Calculated properties

When ordered GeS₀.₂Se₀.₆Te₀.₂ (space group R3m, No. 160) (at 8 GPa) is calculated with GAM, the calculated band gap Eg is 0.0 eV.